Relaxed structures from a DFT study of atomic H adsorbed on Rh(211) precovered with 2.2 acac per nm²

They can include metastable forms and reference structures, such as a clean host or a free molecule. Learned potentials proposed many of the starting structures, and made any amorphous part.

A slab (C20H29O8Rh120), relaxed in rev-vdW-DF2 with the first 60 atoms held:
177
Lattice="13.4753 0 0 -2.6951 13.2031 0 0 0 25" pbc="T T F"
Rh 6.738 0 6
Rh -0.27 1.32 6
Rh 6.199 2.641 6
Rh -0.808 3.961 6
Rh 5.66 5.281 6
Rh -1.347 6.601 6
Rh 5.121 7.922 6
Rh -1.887 9.242 6
Rh 4.582 10.562 6
Rh -2.426 11.883 6
Rh 2.156 0.44 6.778
Rh 8.624 1.76 6.778
Rh 1.617 3.081 6.778
Rh 8.085 4.401 6.778
Rh 1.078 5.721 6.778
Rh 7.546 7.042 6.778
Rh 0.539 8.362 6.778
Rh 7.007 9.682 6.778
Rh 0 11.002 6.778
Rh 6.468 12.323 6.778
Rh 11.05 0.88 7.556
Rh 4.043 2.2 7.556
Rh 10.511 3.521 7.556
Rh 3.504 4.841 7.556
Rh 9.972 6.161 7.556
Rh 2.965 7.482 7.556
Rh 9.433 8.802 7.556
Rh 2.426 10.122 7.556
Rh 8.894 11.443 7.556
Rh 1.887 12.763 7.556
Rh 0 0 8.334
Rh 6.468 1.32 8.334
Rh -0.539 2.641 8.334
Rh 5.929 3.961 8.334
Rh -1.078 5.281 8.334
Rh 5.39 6.601 8.334
Rh -1.617 7.922 8.334
Rh 4.851 9.242 8.334
Rh -2.156 10.562 8.334
Rh 4.312 11.883 8.334
Rh 8.894 0.44 9.112
Rh 1.887 1.76 9.112
Rh 8.355 3.081 9.112
Rh 1.347 4.401 9.112
Rh 7.816 5.721 9.112
Rh 0.808 7.042 9.112
Rh 7.277 8.362 9.112
Rh 0.27 9.682 9.112
Rh 6.738 11.002 9.112
Rh -0.269 12.323 9.112
Rh 4.312 0.88 9.89
Rh 10.78 2.2 9.89
Rh 3.773 3.521 9.89
Rh 10.241 4.841 9.89
Rh 3.234 6.161 9.89
Rh 9.702 7.482 9.89
Rh 2.695 8.802 9.89
Rh 9.163 10.122 9.89
Rh 2.156 11.443 9.89
Rh 8.624 12.763 9.89
Rh 12.656 3.956 10.642
Rh 12.111 6.598 10.642
Rh 4.57 10.557 10.644
Rh 11.03 11.876 10.65
Rh 4.025 13.2 10.643
Rh 13.181 1.318 10.653
Rh 6.174 2.64 10.655
Rh 5.641 5.274 10.651
Rh 5.097 7.918 10.653
Rh 11.563 9.241 10.653
Rh 2.123 0.439 11.401
Rh 8.604 1.753 11.394
Rh 1.59 3.082 11.429
Rh 8.063 4.398 11.4
Rh 1.069 5.71 11.414
Rh 7.515 7.039 11.4
Rh 0.517 8.354 11.395
Rh 6.98 9.683 11.429
Rh -0.02 11.001 11.39
Rh 6.459 12.312 11.414
Rh 11.057 0.891 12.235
Rh 4.045 2.187 12.246
Rh 10.516 3.528 12.18
Rh 3.499 4.83 12.207
Rh 9.966 6.166 12.207
Rh 2.971 7.492 12.236
Rh 9.438 8.789 12.238
Rh 2.431 10.128 12.179
Rh 8.89 11.434 12.2
Rh 1.881 12.771 12.206
Rh 6.478 1.31 12.997
Rh 12.927 2.642 13.017
Rh -1.054 5.296 12.982
Rh 5.378 6.604 13.011
Rh -1.609 7.927 13.006
Rh 4.843 9.245 13.019
Rh -2.139 10.566 13.034
Rh 4.337 11.894 12.982
Rh 10.773 13.194 13.02
Rh 5.913 3.957 13.058
Rh 8.898 0.461 13.683
Rh 1.862 1.717 13.691
Rh 8.351 3.06 13.709
Rh 7.795 5.745 13.724
Rh 0.808 7.066 13.682
Rh 7.26 8.322 13.689
Rh 0.246 9.686 13.676
Rh -0.297 12.316 13.689
Rh 1.316 4.408 13.765
Rh 6.714 11.011 13.763
H 7.062 4.187 14.437
Rh 10.287 4.839 14.442
Rh 2.173 11.433 14.435
Rh 4.311 0.841 14.49
Rh 10.748 2.22 14.499
Rh 3.704 3.495 14.493
Rh 3.232 6.164 14.454
Rh 9.702 7.45 14.487
Rh 2.647 8.823 14.499
Rh 9.112 10.102 14.486
Rh 8.625 12.76 14.454
O 0.834 4.169 15.841
O 6.218 10.759 15.835
H 7.699 0.234 16.21
H -1.216 8.229 16.209
H 6.7 1.723 16.267
H 12.198 4.652 16.329
H -0.266 6.704 16.266
H 4.077 11.327 16.324
O 10.525 2.75 16.439
C 1.564 3.311 16.434
C 11.171 5.032 16.376
O 3.236 5.83 16.434
O 2.477 9.364 16.44
C 3.037 11.67 16.368
O 8.694 12.39 16.425
C 3.006 3.405 16.54
C 10.143 4.023 16.528
C 3.777 4.635 16.544
H 5.833 5.258 16.522
C 11.053 6.469 16.488
C 6.934 9.942 16.486
C 8.386 9.968 16.517
C 2.047 10.626 16.516
C 9.2 11.174 16.513
H -2.201 11.725 16.469
C 2.867 13.106 16.476
O 4.418 0.512 16.578
H -0.063 1.909 16.616
O 9.935 7.124 16.566
C 6.82 0.71 16.675
C -1.14 7.237 16.674
H -0.037 10.171 16.688
H 8.064 3.598 16.803
H 3.489 2.553 17.026
H 5.175 8.819 17.027
H 8.848 9.109 17.012
C 0.874 2.167 17.128
H 5.59 3.584 17.12
C 5.176 4.601 17.109
H 8.511 5.311 17.125
H 10.978 10.064 17.078
C 10.601 11.095 17.069
H 0.381 11.867 17.112
H 1.532 1.289 17.201
C 8.83 4.266 17.218
H 6.731 7.919 17.168
C 0.707 10.822 17.167
C 6.234 8.893 17.306
H 7.016 0.786 17.76
H -0.973 7.372 17.758
H 5.145 4.986 18.144
H 10.596 11.487 18.101
H 0.622 2.485 18.156
H 0.787 10.521 18.227
H 8.953 4.02 18.289
H 6.317 9.145 18.377

A slab (C20H29O8Rh120), relaxed in rev-vdW-DF2 with the first 60 atoms held:
177
Lattice="13.4753 0 0 -2.6951 13.2031 0 0 0 25" pbc="T T F"
Rh 6.738 0 6
Rh -0.27 1.32 6
Rh 6.199 2.641 6
Rh -0.808 3.961 6
Rh 5.66 5.281 6
Rh -1.347 6.601 6
Rh 5.121 7.922 6
Rh -1.887 9.242 6
Rh 4.582 10.562 6
Rh -2.426 11.883 6
Rh 2.156 0.44 6.778
Rh 8.624 1.76 6.778
Rh 1.617 3.081 6.778
Rh 8.085 4.401 6.778
Rh 1.078 5.721 6.778
Rh 7.546 7.042 6.778
Rh 0.539 8.362 6.778
Rh 7.007 9.682 6.778
Rh 0 11.002 6.778
Rh 6.468 12.323 6.778
Rh 11.05 0.88 7.556
Rh 4.043 2.2 7.556
Rh 10.511 3.521 7.556
Rh 3.504 4.841 7.556
Rh 9.972 6.161 7.556
Rh 2.965 7.482 7.556
Rh 9.433 8.802 7.556
Rh 2.426 10.122 7.556
Rh 8.894 11.443 7.556
Rh 1.887 12.763 7.556
Rh 0 0 8.334
Rh 6.468 1.32 8.334
Rh -0.539 2.641 8.334
Rh 5.929 3.961 8.334
Rh -1.078 5.281 8.334
Rh 5.39 6.601 8.334
Rh -1.617 7.922 8.334
Rh 4.851 9.242 8.334
Rh -2.156 10.562 8.334
Rh 4.312 11.883 8.334
Rh 8.894 0.44 9.112
Rh 1.887 1.76 9.112
Rh 8.355 3.081 9.112
Rh 1.347 4.401 9.112
Rh 7.816 5.721 9.112
Rh 0.808 7.042 9.112
Rh 7.277 8.362 9.112
Rh 0.27 9.682 9.112
Rh 6.738 11.002 9.112
Rh -0.269 12.323 9.112
Rh 4.312 0.88 9.89
Rh 10.78 2.2 9.89
Rh 3.773 3.521 9.89
Rh 10.241 4.841 9.89
Rh 3.234 6.161 9.89
Rh 9.702 7.482 9.89
Rh 2.695 8.802 9.89
Rh 9.163 10.122 9.89
Rh 2.156 11.443 9.89
Rh 8.624 12.763 9.89
Rh 6.718 0 10.648
Rh 13.194 1.314 10.644
Rh 6.178 2.633 10.65
Rh 12.649 3.957 10.644
Rh 5.109 7.916 10.643
Rh 4.564 10.559 10.642
Rh 5.635 5.277 10.652
Rh 12.104 6.6 10.654
Rh 11.568 9.236 10.652
Rh 11.024 11.88 10.657
Rh 2.129 0.438 11.436
Rh 8.604 1.761 11.39
Rh 1.607 3.068 11.414
Rh 8.054 4.4 11.401
Rh 1.057 5.713 11.393
Rh 7.519 7.04 11.429
Rh 0.519 8.362 11.391
Rh 6.998 9.669 11.414
Rh -0.033 11.002 11.407
Rh 6.447 12.316 11.393
Rh 11.055 0.884 12.179
Rh 4.04 2.192 12.2
Rh 10.506 3.529 12.207
Rh 3.509 4.85 12.234
Rh 9.976 6.147 12.244
Rh 2.97 7.486 12.178
Rh 9.429 8.793 12.204
Rh 2.421 10.13 12.205
Rh 8.891 11.451 12.238
Rh 1.895 12.752 12.239
Rh 13.449 0.025 13.041
Rh 6.486 1.324 13.034
Rh -0.514 2.658 12.982
Rh 5.925 3.953 13.019
Rh -1.069 5.285 13.006
Rh 5.38 6.601 13.018
Rh -1.598 7.92 13.035
Rh 4.872 9.254 12.979
Rh 11.305 10.524 13.042
Rh 4.319 11.888 13.004
Rh 8.865 0.442 13.674
Rh 8.329 3.075 13.689
Rh 1.348 4.426 13.682
Rh 7.794 5.679 13.691
Rh 0.788 7.041 13.675
Rh 0.256 9.663 13.695
Rh 6.724 11.023 13.679
Rh -0.255 12.283 13.72
Rh 1.871 1.786 13.767
Rh 7.244 8.364 13.764
H -2.011 11.969 14.199
Rh 10.798 2.19 14.436
Rh 2.72 8.79 14.438
Rh 4.269 0.869 14.487
Rh 3.778 3.524 14.453
Rh 10.242 4.804 14.489
Rh 3.188 6.179 14.497
Rh 9.65 7.46 14.486
Rh 9.122 10.112 14.457
Rh 2.167 11.404 14.486
Rh 8.54 12.777 14.506
O 1.37 1.536 15.839
O 6.754 8.109 15.841
H 0.163 4.169 16.226
H 5.583 10.72 16.25
H 4.609 12.228 16.246
H 12.695 2.071 16.331
H -0.83 5.664 16.25
H 4.612 8.639 16.342
O 11.082 0.119 16.448
C 11.656 2.42 16.374
O 3.83 3.168 16.429
O 2.975 6.707 16.439
C 3.578 9.001 16.38
O 9.179 9.774 16.436
C 2.086 0.722 16.494
C 3.539 0.746 16.516
C 10.659 1.383 16.518
C 4.345 1.958 16.521
H 6.416 2.521 16.487
C 11.496 3.856 16.479
C 7.485 7.277 16.461
C 8.933 7.348 16.524
C 2.567 7.974 16.515
C 9.713 8.574 16.532
H -1.699 9.165 16.48
C 3.435 10.438 16.486
O 10.356 4.473 16.576
O 2.303 11.07 16.573
H 8.572 0.94 16.676
C -0.717 4.657 16.675
H 0.473 7.562 16.66
C 4.705 11.225 16.684
H 5.787 6.004 16.843
H 9.413 6.496 17.012
H 1.307 13.091 17.013
H 6.125 0.861 17.104
C 5.742 1.889 17.085
H 8.997 2.635 17.104
H 11.514 7.508 17.113
C 11.115 8.53 17.087
H 0.921 9.245 17.108
H -2.369 12.822 17.073
C 9.316 1.588 17.161
H 7.394 5.247 17.173
C 6.802 6.174 17.225
C 1.225 8.192 17.155
H -0.818 11.913 17.2
C -1.306 12.891 17.336
H -0.531 4.75 17.761
H 4.882 11.33 17.77
H 5.728 2.287 18.116
H 11.101 8.937 18.114
H 9.388 1.286 18.222
H 1.288 7.877 18.213
H 6.74 6.461 18.289
H -1.205 13.154 18.403

A slab (C20H29O8Rh120), relaxed in rev-vdW-DF2 with the first 60 atoms held:
177
Lattice="13.4753 0 0 -2.6951 13.2031 0 0 0 25" pbc="T T F"
Rh 6.738 0 6
Rh -0.27 1.32 6
Rh 6.199 2.641 6
Rh -0.808 3.961 6
Rh 5.66 5.281 6
Rh -1.347 6.601 6
Rh 5.121 7.922 6
Rh -1.887 9.242 6
Rh 4.582 10.562 6
Rh -2.426 11.883 6
Rh 2.156 0.44 6.778
Rh 8.624 1.76 6.778
Rh 1.617 3.081 6.778
Rh 8.085 4.401 6.778
Rh 1.078 5.721 6.778
Rh 7.546 7.042 6.778
Rh 0.539 8.362 6.778
Rh 7.007 9.682 6.778
Rh 0 11.002 6.778
Rh 6.468 12.323 6.778
Rh 11.05 0.88 7.556
Rh 4.043 2.2 7.556
Rh 10.511 3.521 7.556
Rh 3.504 4.841 7.556
Rh 9.972 6.161 7.556
Rh 2.965 7.482 7.556
Rh 9.433 8.802 7.556
Rh 2.426 10.122 7.556
Rh 8.894 11.443 7.556
Rh 1.887 12.763 7.556
Rh 0 0 8.334
Rh 6.468 1.32 8.334
Rh -0.539 2.641 8.334
Rh 5.929 3.961 8.334
Rh -1.078 5.281 8.334
Rh 5.39 6.601 8.334
Rh -1.617 7.922 8.334
Rh 4.851 9.242 8.334
Rh -2.156 10.562 8.334
Rh 4.312 11.883 8.334
Rh 8.894 0.44 9.112
Rh 1.887 1.76 9.112
Rh 8.355 3.081 9.112
Rh 1.347 4.401 9.112
Rh 7.816 5.721 9.112
Rh 0.808 7.042 9.112
Rh 7.277 8.362 9.112
Rh 0.27 9.682 9.112
Rh 6.738 11.002 9.112
Rh -0.269 12.323 9.112
Rh 4.312 0.88 9.89
Rh 10.78 2.2 9.89
Rh 3.773 3.521 9.89
Rh 10.241 4.841 9.89
Rh 3.234 6.161 9.89
Rh 9.702 7.482 9.89
Rh 2.695 8.802 9.89
Rh 9.163 10.122 9.89
Rh 2.156 11.443 9.89
Rh 8.624 12.763 9.89
Rh 13.194 1.313 10.645
Rh 12.65 3.957 10.642
Rh 5.108 7.918 10.643
Rh 4.563 10.559 10.643
Rh 6.713 0 10.653
Rh 6.179 2.635 10.65
Rh 5.635 5.279 10.653
Rh 12.102 6.596 10.651
Rh 11.565 9.234 10.653
Rh 11.025 11.878 10.652
Rh 2.129 0.441 11.43
Rh 8.604 1.761 11.39
Rh 1.607 3.068 11.413
Rh 8.054 4.404 11.404
Rh 1.059 5.713 11.392
Rh 7.52 7.043 11.432
Rh 0.513 8.359 11.397
Rh 6.998 9.67 11.416
Rh -0.032 10.999 11.399
Rh 6.445 12.316 11.395
Rh 11.055 0.885 12.177
Rh 4.041 2.193 12.201
Rh 10.505 3.531 12.204
Rh 3.511 4.851 12.235
Rh 2.968 7.486 12.179
Rh 9.425 8.791 12.213
Rh 2.421 10.127 12.206
Rh 8.9 11.454 12.235
Rh 1.891 12.752 12.238
Rh 9.971 6.146 12.25
Rh 6.486 1.325 13.033
Rh -0.516 2.651 12.982
Rh 5.921 3.953 13.019
Rh -1.058 5.273 13.002
Rh 5.379 6.604 13.016
Rh 4.867 9.262 12.977
Rh 11.313 10.554 13.021
Rh 4.319 11.89 13.008
Rh 10.775 13.2 13.02
Rh -1.584 7.919 13.056
Rh 8.869 0.443 13.676
Rh 8.329 3.078 13.689
Rh 1.353 4.417 13.683
Rh 7.792 5.682 13.696
Rh 0.805 7.037 13.676
Rh 0.252 9.685 13.691
Rh 6.736 11.028 13.682
Rh -0.288 12.282 13.689
Rh 1.864 1.768 13.762
Rh 7.24 8.372 13.763
Rh 10.787 2.189 14.425
Rh 2.723 8.795 14.443
Rh 4.258 0.859 14.487
Rh 3.774 3.518 14.455
Rh 10.255 4.798 14.497
Rh 3.195 6.179 14.498
Rh 9.651 7.462 14.515
Rh 9.153 10.134 14.454
Rh 2.149 11.408 14.485
Rh 8.575 12.787 14.5
H 11.421 7.562 14.675
O 1.364 1.526 15.831
O 6.746 8.141 15.832
H 0.055 4.366 16.174
H 4.713 12.142 16.203
H 12.697 2.178 16.298
C 11.644 2.481 16.347
H 5.638 10.603 16.295
O 11.17 0.155 16.438
O 3.873 3.139 16.423
H -1.006 5.796 16.389
H 5.947 5.759 16.39
O 2.895 6.694 16.433
C 7.492 7.265 16.385
H 4.594 8.571 16.367
C 3.573 8.967 16.395
O 9.077 9.839 16.447
C 2.073 0.729 16.511
C 3.527 0.722 16.513
C 10.696 1.401 16.511
C 4.362 1.915 16.506
H 6.444 2.435 16.46
C 11.421 3.914 16.468
C 2.526 7.972 16.511
C 3.476 10.405 16.496
O 10.251 4.473 16.585
C 8.921 7.414 16.567
H 0.415 7.636 16.626
C 9.639 8.668 16.619
O 2.367 11.078 16.563
H 8.633 0.863 16.704
C -0.828 4.76 16.704
H -1.794 9.333 16.67
C 4.769 11.156 16.684
C 6.823 6.056 16.985
H 1.281 13.062 17.014
H 6.123 0.777 17.069
C 5.762 1.814 17.061
H 8.984 2.582 17.102
H 7.522 5.215 17.093
H 9.415 6.571 17.057
C 1.184 8.23 17.139
H 0.92 9.294 17.102
C 9.353 1.552 17.169
H -0.896 11.936 17.228
H -2.405 12.917 17.168
C 11.006 8.694 17.258
H 11.44 7.691 17.351
C -1.33 12.937 17.388
H -0.598 4.75 17.785
H 4.925 11.306 17.768
H 6.46 6.332 17.992
H 5.765 2.206 18.094
H 9.453 1.269 18.232
H 1.222 7.899 18.192
H 10.907 9.139 18.263
H -1.167 13.189 18.449

A slab (C20H29O8Rh120), relaxed in rev-vdW-DF2 with the first 60 atoms held:
177
Lattice="13.4753 0 0 -2.6951 13.2031 0 0 0 25" pbc="T T F"
Rh 6.738 0 6
Rh -0.27 1.32 6
Rh 6.199 2.641 6
Rh -0.808 3.961 6
Rh 5.66 5.281 6
Rh -1.347 6.601 6
Rh 5.121 7.922 6
Rh -1.887 9.242 6
Rh 4.582 10.562 6
Rh -2.426 11.883 6
Rh 2.156 0.44 6.778
Rh 8.624 1.76 6.778
Rh 1.617 3.081 6.778
Rh 8.085 4.401 6.778
Rh 1.078 5.721 6.778
Rh 7.546 7.042 6.778
Rh 0.539 8.362 6.778
Rh 7.007 9.682 6.778
Rh 0 11.002 6.778
Rh 6.468 12.323 6.778
Rh 11.05 0.88 7.556
Rh 4.043 2.2 7.556
Rh 10.511 3.521 7.556
Rh 3.504 4.841 7.556
Rh 9.972 6.161 7.556
Rh 2.965 7.482 7.556
Rh 9.433 8.802 7.556
Rh 2.426 10.122 7.556
Rh 8.894 11.443 7.556
Rh 1.887 12.763 7.556
Rh 0 0 8.334
Rh 6.468 1.32 8.334
Rh -0.539 2.641 8.334
Rh 5.929 3.961 8.334
Rh -1.078 5.281 8.334
Rh 5.39 6.601 8.334
Rh -1.617 7.922 8.334
Rh 4.851 9.242 8.334
Rh -2.156 10.562 8.334
Rh 4.312 11.883 8.334
Rh 8.894 0.44 9.112
Rh 1.887 1.76 9.112
Rh 8.355 3.081 9.112
Rh 1.347 4.401 9.112
Rh 7.816 5.721 9.112
Rh 0.808 7.042 9.112
Rh 7.277 8.362 9.112
Rh 0.27 9.682 9.112
Rh 6.738 11.002 9.112
Rh -0.269 12.323 9.112
Rh 4.312 0.88 9.89
Rh 10.78 2.2 9.89
Rh 3.773 3.521 9.89
Rh 10.241 4.841 9.89
Rh 3.234 6.161 9.89
Rh 9.702 7.482 9.89
Rh 2.695 8.802 9.89
Rh 9.163 10.122 9.89
Rh 2.156 11.443 9.89
Rh 8.624 12.763 9.89
Rh 12.656 3.957 10.642
Rh 12.111 6.598 10.642
Rh 4.57 10.557 10.644
Rh 11.029 11.876 10.65
Rh 4.025 13.2 10.643
Rh 13.181 1.318 10.653
Rh 6.174 2.64 10.655
Rh 5.641 5.274 10.651
Rh 5.097 7.918 10.653
Rh 11.563 9.241 10.653
Rh 2.123 0.439 11.401
Rh 8.604 1.753 11.394
Rh 1.59 3.082 11.43
Rh 8.064 4.399 11.4
Rh 1.069 5.71 11.414
Rh 7.515 7.04 11.4
Rh 0.517 8.354 11.395
Rh 6.98 9.683 11.43
Rh -0.02 11.001 11.39
Rh 6.459 12.312 11.414
Rh 11.057 0.891 12.234
Rh 4.045 2.187 12.246
Rh 10.516 3.528 12.18
Rh 3.5 4.83 12.207
Rh 9.965 6.166 12.207
Rh 2.971 7.492 12.235
Rh 9.437 8.789 12.238
Rh 2.431 10.128 12.179
Rh 8.89 11.433 12.2
Rh 1.881 12.771 12.206
Rh 6.477 1.31 12.997
Rh 12.927 2.642 13.017
Rh -1.054 5.296 12.983
Rh 5.378 6.604 13.011
Rh -1.609 7.927 13.006
Rh 4.843 9.245 13.02
Rh -2.14 10.566 13.034
Rh 4.336 11.894 12.983
Rh 10.773 13.194 13.02
Rh 5.914 3.957 13.058
Rh 8.898 0.461 13.682
Rh 1.862 1.717 13.691
Rh 8.351 3.06 13.709
Rh 7.795 5.745 13.724
Rh 0.808 7.067 13.682
Rh 7.259 8.323 13.69
Rh 0.246 9.686 13.675
Rh -0.297 12.316 13.688
Rh 1.316 4.408 13.765
Rh 6.714 11.011 13.764
H 7.062 4.188 14.436
Rh 10.287 4.838 14.442
Rh 2.172 11.433 14.436
Rh 4.31 0.841 14.49
Rh 10.748 2.219 14.499
Rh 3.704 3.496 14.493
Rh 3.231 6.164 14.453
Rh 9.704 7.45 14.488
Rh 2.647 8.824 14.498
Rh 9.113 10.103 14.485
Rh 8.625 12.76 14.454
O 0.829 4.158 15.842
O 6.228 10.771 15.84
H 7.694 0.25 16.214
H -1.22 8.227 16.219
H 6.685 1.733 16.274
H 12.191 4.647 16.334
H -0.273 6.7 16.259
H 4.081 11.336 16.321
O 10.515 2.747 16.439
C 1.563 3.31 16.441
C 11.164 5.028 16.379
O 3.22 5.834 16.434
O 2.486 9.367 16.44
C 3.039 11.675 16.367
O 8.708 12.393 16.424
C 3.007 3.408 16.539
C 10.135 4.021 16.527
C 3.768 4.643 16.547
H 5.82 5.281 16.528
C 11.048 6.465 16.489
C 6.943 9.945 16.485
C 8.394 9.973 16.52
C 2.053 10.626 16.517
C 9.211 11.177 16.512
H -2.188 11.721 16.462
C 2.863 13.11 16.477
O 4.411 0.51 16.577
O 9.931 7.122 16.568
C 6.812 0.72 16.679
H -0.087 1.944 16.689
C -1.143 7.231 16.676
H -0.029 10.165 16.698
H 8.054 3.597 16.795
H 5.212 8.745 16.941
H 3.493 2.56 17.029
H 8.856 9.112 17.012
H 5.588 3.608 17.132
C 5.166 4.621 17.116
H 8.501 5.311 17.115
H 10.987 10.061 17.073
C 10.613 11.093 17.064
H 0.385 11.863 17.121
H 1.525 1.275 17.159
C 0.884 2.169 17.15
C 8.819 4.266 17.212
C 0.715 10.819 17.174
H 6.799 7.951 17.284
C 6.238 8.898 17.302
H 7.006 0.794 17.765
H -0.971 7.355 17.76
H 5.13 5.01 18.149
H 10.612 11.486 18.096
H 0.709 2.462 18.201
H 0.801 10.517 18.234
H 8.937 4.023 18.283
H 6.197 9.231 18.354
